reaction chd* → cyclo[CH2CHCHCHCHCH]* + H* on Rh(111) precovered with 11.9 H per nm², 1.01 nm² cell, chd: 1,3-cyclohexadiene; r²SCAN+rVV10//rev-vdW-DF2 (remark: the same calculation in rev-vdW-DF2 missed its lab check on clean surfaces' barriers; the slab's lower magnetic state isn't used; the clean surface's value is doubtful); ΔETS relative to the clean surface (gas-phase reference for both): 0.65 eV
reaction Ir(EtCp)(cod)* + O* → Ir(cyclo[C(CHCH3)CHCHCHCH])(cod)* + OH* on Ir(211) precovered with 7.7 O per nm², 1.82 nm² cell, cod: 1,5-cyclooctadiene; optB88-vdW//rev-vdW-DF2 (remark: the same calculation in rev-vdW-DF2 missed its lab check on clean surfaces' barriers; the clean surface was searched harder than the layer; it binds differently on the clean surface; the clean surface's cell may differ in width); ΔETS relative to the clean surface (gas-phase reference for both): 1.95 eV
reaction Ru(CH2CHCH2)2(cod)* → Ru(CH2CHCH2)(CH2CCH2)(cod)* + H* on Ru(0001) precovered with 10.1 H per nm², 1.59 nm² cell, cod: 1,5-cyclooctadiene; optB88-vdW//rev-vdW-DF2 (remark: the same calculation in rev-vdW-DF2 missed its lab check on clean surfaces' barriers; the search may have missed a lower arrangement of the layer; it binds differently on the clean surface); ΔETS relative to the clean surface (gas-phase reference for both): 0.59 eV